Calculated properties

Co<sub>2</sub>Y<sub>3</sub>Si<sub>3</sub> (Cmcm)
functional: DFT (PBE)
lattice constant a: 4.086 Å
lattice constant b: 10.46 Å
lattice constant c: 13.61 Å